Simulation summary

formula  space group  case  theory  remark  result
cubic perovskite SrNbO3  -  +2% equibiaxial strain in (001)  TPSS  -  density of states within about 0.2 eV of the Fermi level 0.251 states/eV per atom
NbPdAg  I4mm  on the lattice of ZrPdAg  WC  doubtful: the average over energy may be far from the value at the Fermi level itself, and can even change the other way  density of states within about 0.2 eV of the Fermi level 0.662 states/eV per atom
WTi2Si3  Amm2  -  GGA-PBEsol  -  density of states within about 0.2 eV of the Fermi level 0.467 states/eV per atom
CuSn2Te3  Immm  -  r²SCAN  -  density of states within about 0.2 eV of the Fermi level 0.364 states/eV per atom
discandium carbide  P-3m1  -  HSE  -  density of states within about 0.2 eV of the Fermi level 0.498 states/eV per atom; mean Fermi velocity 3.117 10⁵ m/s
HgZn5  P-62m  -  SCAN  -  density of states within about 0.2 eV of the Fermi level 0.280 states/eV per atom
BaFeN3  Pmc2_1  -  GGA-PBEsol  -  density of states within about 0.2 eV of the Fermi level 0.289 states/eV per atom
MoNi4Pd2Zn  P-4m2  -  LAK  -  density of states within about 0.2 eV of the Fermi level 0.427 states/eV per atom
In3Al2As5  C2/m  -  r²SCAN  -  density of states within about 0.2 eV of the Fermi level 0.453 states/eV per atom
Co3Ni2AgIn2  R3m  -  BEEF-vdW  -  density of states within about 0.2 eV of the Fermi level 1.427 states/eV per atom; spin polarisation near the Fermi level -70.92 %; largest spin moment on one atom 1.488 μB
BaSrMgLaTe4  P2/m  -  GGA-PBEsol  -  density of states within about 0.2 eV of the Fermi level 0.361 states/eV per atom; shear modulus (Hill average) 21.27 GPa; Young's modulus (Hill average) 54.74 GPa; Poisson's ratio (Hill average) 0.286; longitudinal speed of sound in a polycrystal 3.578 km/s; transverse speed of sound in a polycrystal 1.958 km/s
Cd2SeTe  Pmmn  -  GGA-PBEsol  -  density of states within about 0.2 eV of the Fermi level 0.313 states/eV per atom
WCo2Ni  P4/mmm  +2.4% uniaxial strain along [001]  BEEF-vdW  doubtful: the average over energy may be far from the value at the Fermi level itself, and can even change the other way  density of states within about 0.2 eV of the Fermi level 0.619 states/eV per atom
Mo2GaC MAX phase  -  -  r²SCAN  -  density of states within about 0.2 eV of the Fermi level 0.532 states/eV per atom
Zr2CdAl  P4/mmm  on the lattice of Zr2ZnAl  GGA-PBEsol  -  density of states within about 0.2 eV of the Fermi level 0.808 states/eV per atom; mean Fermi velocity 3.533 10⁵ m/s; shear modulus (Hill average) 51.47 GPa; Young's modulus (Hill average) 137.7 GPa; elastic constant C11 161.4 GPa; elastic constant C12 124.4 GPa
Sn4CGe3  P3m1  shear strain of +5.4% between the [0001] and [1-100] directions  r²SCAN  -  density of states within about 0.2 eV of the Fermi level 0.225 states/eV per atom; energy relative to the unstrained cell 6.446 meV/atom; shear stress 1.563 GPa
FeZn2Al6  P-62m  -  rMS-RPBEl  -  density of states within about 0.2 eV of the Fermi level 0.394 states/eV per atom
YNiCuZn  R3m  -  GGA-PBEsol  -  density of states within about 0.2 eV of the Fermi level 0.559 states/eV per atom; mean Fermi velocity 5.186 10⁵ m/s
Ti2CoNi  I4/mmm  -  HSE  -  density of states within about 0.2 eV of the Fermi level 0.873 states/eV per atom
Y2C  R-3m  -  vdW-DF-cx+U  -  density of states within about 0.2 eV of the Fermi level 0.916 states/eV per atom; mean Fermi velocity 2.218 10⁵ m/s
MnIrCoAl  P4/nmm  -  HSE  -  density of states within about 0.2 eV of the Fermi level 0.401 states/eV per atom; spin polarisation near the Fermi level -27.38 %; largest spin moment on one atom 3.801 μB
SrCo4P3  P4/mmm  -  HSEsol  -  density of states within about 0.2 eV of the Fermi level 0.249 states/eV per atom
CaIr2In2  I4/mmm  uniaxially strained by +3% along [001]  HSE  -  density of states within about 0.2 eV of the Fermi level 0.334 states/eV per atom
CaRhCl6  R-3  shear strain of +3.38% between the [0001] and [11-20] directions  GGA-PBEsol  -  density of states within about 0.2 eV of the Fermi level 0.744 states/eV per atom; energy relative to the unstrained cell 1.519 meV/atom; shear stress 0.631 GPa
tetragonal strontium disilicide  -  -  HSEsol  -  density of states within about 0.2 eV of the Fermi level 0.259 states/eV per atom
V7Ag  I4/mmm  -  r²SCAN  -  density of states within about 0.2 eV of the Fermi level 1.006 states/eV per atom
TiRh2Al5  Cm  uniaxially strained by +0.8% along [001]  HSE03+SOC  -  density of states within about 0.2 eV of the Fermi level 0.403 states/eV per atom
LaPtAu2  C2/c  at 3 GPa  r2SCAN+rVV10  -  density of states within about 0.2 eV of the Fermi level 0.374 states/eV per atom
La2CoNiC  P4/mmm  -  r²SCAN  -  density of states within about 0.2 eV of the Fermi level 0.546 states/eV per atom; shear modulus (Hill average) 34.91 GPa; Young's modulus (Hill average) 93.54 GPa; elastic constant C11 172.4 GPa; elastic constant C12 59.92 GPa; elastic constant C13 29.52 GPa
NiIn4  Im-3m  -  GGA-PBEsol  doubtful  density of states within about 0.2 eV of the Fermi level 0.538 states/eV per atom
LuPt2Al  Fm-3m  with the lattice vectors of ScPt2Al  BEEF-vdW  -  density of states within about 0.2 eV of the Fermi level 0.415 states/eV per atom; mean Fermi velocity 8.153 10⁵ m/s
La3Cu2Ge4  C2/m  +2.4% uniaxial strain along [100]  r²SCAN  -  density of states within about 0.2 eV of the Fermi level 0.430 states/eV per atom; energy relative to the unstrained cell 4.500 meV/atom; uniaxial stress, positive in tension 2.765 GPa